{"formula": "reactant-side complex (gas-phase protolysis, W(OH)Br4 + H2O → W(OH)2Br3 + HBr)", "case": "doublet", "xc": "ωB97X-D3(BJ)", "d(H–Br) for the bond formed by the reaction [Å]": 2.70, "Mayer bond order of the H–Br bond formed in the reaction": 0.00}
{"formula": "first-order saddle point on the gas-phase protolysis pathway from WBr3Cl2 + HCl to WBr2Cl3 + HBr", "case": "doublet path", "xc": "ωB97X-D3(BJ)", "d(H–Br) of the forming bond [Å]": 1.64, "Mayer bond order of the developing hydrogen–bromine bond": 0.54}
{"formula": "the transition state of the gas-phase protolysis TiBr2Cl2 + HCl → TiBrCl3 + HBr", "case": "singlet path", "xc": "ωB97X-D3(BJ)", "d(H–Br) of the forming bond [Å]": 1.69, "Mayer bond order of the developing hydrogen–bromine bond": 0.45}